Simulation summary

Calculations on an O atom (bonded to 2 Si at 1.60 to 1.61 Å with an angle of 123°; 5.7 Å into the amorphous SiO2 from the interface) in a stack of SiO2 on (001) germanium with HSE06 ΔSCF (remark: atoms' shifts narrowly missed their lab check; one small model of the interface) yield a core-level O 1s binding-energy shift (relative to the mean line inside the amorphous SiO2) of -0.04 eV.
With DFT (r2SCAN), we obtain for PtAl2 in Fm-3m, #225 (CaF2-type) a lattice constant a of 5.899 Å. In experiments on it, a = 5.922 Å (cubic).
Calculations on interstitial N in a stack of amorphous HfO2 between Ru(0001) electrodes (1.0 Å from the electrode's outer plane at interface 1, 10.5×10¹³ per cm²) with hybrid DFT (HSE06) (remark: one site in one model; its own relaxation would lower it; run without spin; not checked against measurements) yield a formation energy at the electrode's Fermi level (against N2 molecules) of -1.38 eV.
Calculations on scission of HN(CH3)2* into N(CH3)2* and H* on the (011) face of PtSi terminated by Si (axes b < a < c) with rev-vdW-DF2 yield a N-H distance in the transition state (breaking bond) of 1.51 Å, a magnitude of the transition state's imaginary frequency (rigid slab) of 1290 cm-1, a net Bader charge on the adsorbate in the transition state of -0.51 e and a zero-point correction to the forward barrier of -0.22 eV.